First-principles data

At the r²SCAN level, gallium arsenide (space group No. 216) (under [100] uniaxial compressive stress) shows an interatomic distance of the most elongated Ga-As neighbor pair at 10% strain in compression of 2.437 Å, an interatomic distance of the most elongated Ga-As neighbor pair at 12% strain in compression of 2.437 Å, an interatomic distance of the most elongated Ga-As neighbor pair at 14% strain in compression of 2.437 Å, an interatomic distance of the most elongated Ga-As neighbor pair at 16% strain in compression of 2.439 Å, an interatomic distance of the most elongated Ga-As neighbor pair at 18% strain in compression of 2.442 Å and an interatomic distance of the most elongated Ga-As neighbor pair at 20% strain in compression of 2.445 Å.